{"compound": "singly negative NV centre with back-site carbon in zinc-blende SiC subjected to a lattice strain of (−2, −2, 0) percent", "method": "r2SCAN hyperfine tensor", "¹³C hyperfine dipole–dipole term b at the C1 position [MHz]": 31.7}